DFT results

Task: estimate the r2SCAN+rVV10 result for layered hexagonal (held flat) Al0.75Sc0.25N with Ca on 12.5% of the cation sites and compensating vacancies on 4.17% of the N sites (stress-free, one quasi-random Al30Sc12Ca6N46 cell) (remark: not checked against measurements; an electronic state is unsure).
Answer: energy relative to the wurtzite phase 84.2 meV per formula unit

Q: What does DFT-r2SCAN give for B3-type AlN with cation-site occupancies of 4.17% Zn and 4.17% Zr (0 GPa, Al44Zn2Zr2N48 quasirandom supercell, single configuration) (remark: not checked against measurements)?
A: The energy relative to the wurtzite phase is 60.6 meV per formula unit.

Task: estimate the r2SCAN+rVV10 result for B3-type Al0.75Sc0.25N:Ge with cation-site occupancies of 18.8% Ge and 6.25% compensating vacancies (0 GPa, Al24Sc12Ge9N48 quasirandom supercell, single configuration) (remark: not checked against measurements).
Answer: energy relative to the wurtzite phase 63.5 meV per formula unit

Q: What does r2SCAN+rVV10 give for zinc blende GaN with Gd on 50% of the cation sites (stress-free, one quasi-random Ga24Gd24N48 cell) (remark: not checked against measurements)?
A: The energy relative to the wurtzite phase is 123.9 meV per formula unit.

Q: What does r2SCAN+rVV10 give for zincblende AlN with 4.17% of the cations replaced by Ca and 4.17% of the anions by O (0 GPa, Al46Ca2N46O2 quasirandom supercell, single configuration) (remark: not checked against measurements)?
A: The energy relative to the wurtzite phase is 56.0 meV per formula unit.

Q: What does r2SCAN+rVV10 give for (Ca, Ti) co-doped layered hexagonal GaN with 4.17% Ca and 4.17% Ti on the cation sites, layers held flat (0 GPa, Ga44Ca2Ti2N48 quasirandom supercell, single configuration) (remark: not checked against measurements)?
A: The energy relative to the wurtzite phase is 421.4 meV per formula unit.

Q: What does r2SCAN+rVV10 give for Zn/Si co-doped rocksalt Al0.75Sc0.25N with 8.33% Zn and 8.33% Si on the cation sites (0 GPa, Al28Sc12Si4Zn4N48 quasirandom supercell, single configuration) (remark: this method missed its lab check)?
A: The energy relative to the wurtzite phase is 251.4 meV per formula unit.

Q: What does r2SCAN+rVV10 give for ZB GaN containing 16.7% ytterbium (cation basis) (0 GPa, Ga40Yb8N48 quasirandom supercell, single configuration) (remark: not checked against measurements)?
A: The energy relative to the wurtzite phase is 43.0 meV per formula unit.

Task: estimate the r2SCAN+rVV10 result for Lu-substituted Al0.75Sc0.25N in the rocksalt structure (Lu cation-site fraction 12.5%) (0 GPa, Al30Sc12Lu6N48 quasirandom supercell, single configuration) (remark: this method missed its lab check).
Answer: energy relative to the wurtzite phase 143.7 meV per formula unit

Q: What does DFT-r2SCAN give for layered hexagonal (held flat) ZnO with uncompensated vacancies on 6.25% of the O sites (stress-free, Zn48O45 cell) (remark: not checked against measurements)?
A: The energy relative to the wurtzite phase is 130.9 meV per formula unit.

Q: What does DFT (LDA) give for cubic (zinc blende) Al0.67Sc0.33N with 6.25 cation% substitutional Be and compensating N vacancies (2.08% of N sites) (0 GPa, Al29Sc16Be3N47 quasirandom supercell, single configuration) (remark: not checked against measurements)?
A: The energy relative to the wurtzite phase is 109.7 meV per formula unit.

Task: estimate the DFT-r2SCAN result for yttrium-doped Al0.67Sc0.33N, hexagonal BN-like polymorph with planarity enforced, 8.33% cation-site doping (0 GPa, Al28Sc16Y4N48 quasirandom supercell, single configuration) (remark: not checked against measurements).
Answer: energy relative to the wurtzite phase 98.8 meV per formula unit

Q: What does DFT-PBEsol give for (Ca, Hf) co-doped layered hexagonal Al0.75Sc0.25N with 2.08% Ca and 2.08% Hf on the cation sites, layers held flat (0 GPa, Al34Sc12HfCaN48 quasirandom supercell, single configuration) (remark: not checked against measurements)?
A: The energy relative to the wurtzite phase is 73.6 meV per formula unit.

Q: What does r2SCAN+rVV10 give for Y-doped AlN in the planar-constrained layered hexagonal phase (8.33% overall cation substitution, dopants only in every other (0001) plane) (fully relaxed Al44Y4N48 supercell) (remark: not checked against measurements)?
A: The energy relative to the wurtzite phase is 254.0 meV per formula unit.

Q: What does r2SCAN+rVV10 give for Zr-doped layered hexagonal GaN with charge-compensating cation vacancies (Zr on 6.25%, vacancies on 2.08% of cation sites), layers held flat (0 GPa, Ga44Zr3N48 quasirandom supercell, single configuration) (remark: not checked against measurements)?
A: The energy relative to the wurtzite phase is 380.7 meV per formula unit.

Task: estimate the DFT (LDA) result for (Zn, Zr) co-doped layered hexagonal AlN with 16.7% Zn and 16.7% Zr on the cation sites, layers held flat (0 GPa, Al32Zn8Zr8N48 quasirandom supercell, single configuration) (remark: not checked against measurements).
Answer: energy relative to the wurtzite phase 132.9 meV per formula unit